DFT results

1. tetragonal Cr2YSrO8 [I-4m2]: LDA density of states within about 0.4 eV of the Fermi level 0.532 states/eV per atom, spin polarisation near the Fermi level 30.47 %, largest spin moment on one atom 0.268 μB